Sn$_{2}$Ti$_{3}$O$_{10}$(100) in Cmm2, 5 O termination above Ti$_{6}$Sn$_{4}$O$_{10}$ / r²SCAN / outer atoms move out from slab middle (O): 0.05 Å
W$_{2}$CrTe$_{2}$Se$_{4}$(100) in Pc, Te termination above Cr / r2SCAN+rVV10 / work function: 4.69 eV
Ta$_{2}$Cu$_{3}$Tl$_{3}$S$_{8}$ in C2, point defect Cu$_{Ta}$ / HSE (remark: further charges may be stable) / transition level above valence band (+1/0): 0.38 eV / transition level below conduction band (+1/0): 2.24 eV / transition level above valence band (0/-2): 0.98 eV / transition level below conduction band (0/-2): 1.64 eV / transition level above valence band (-2/-3): 1.38 eV / transition level below conduction band (-2/-3): 1.24 eV
C$_{6}$H$_{6}$CuN$_{8}$O$_{4}$(10$\bar{1}$) in P2$_{1}$/c, OH termination above N, from the bulk band edges / r2SCAN+rVV10 / ionization energy: 6.13 eV